Calculated properties

MnIrNiAl in Pmmm
functional: PET-OMat-S (machine-learned potential)
remark: doubtful: it relaxed to a cell whose proportions differ from the given one's by over 8%
lowest zone-center optical phonon frequency (negative if imaginary): 94.95 cm^-1

BaN3Ru in Cmcm, No. 63
functional: PET-OMAD-S (machine-learned potential)
lowest zone-center optical phonon frequency (negative if imaginary): -68.61 cm^-1

B4CrMnNb4 in P4/m, No. 83
functional: MACE-MPA-0 (machine-learned potential)
lowest zone-center optical phonon frequency (negative if imaginary): 143.3 cm^-1

β-Si2U in P6/mmm, No. 191
functional: r2SCAN
remark: doubtful: the cell isn't fully relaxed
lowest zone-center optical phonon frequency (negative if imaginary): 194.1 cm^-1

Cs2CaClI3 in Immm
functional: PET-OMat-S (machine-learned potential)
lowest zone-center optical phonon frequency (negative if imaginary): 14.65 cm^-1

AgCu4Mg3Zn in Fmm2, No. 42
functional: PET-MAD-S 1.6 (machine-learned potential)
lowest zone-center optical phonon frequency (negative if imaginary): 67.08 cm^-1

Co5Mn3Pt2 in P3m1, No. 156
functional: PET-OMat-S (machine-learned potential)
lowest zone-center optical phonon frequency (negative if imaginary): 43.65 cm^-1

InNi2Ta in P4/mmm, No. 123
functional: PBEsol
lowest zone-center optical phonon frequency (negative if imaginary): 91.91 cm^-1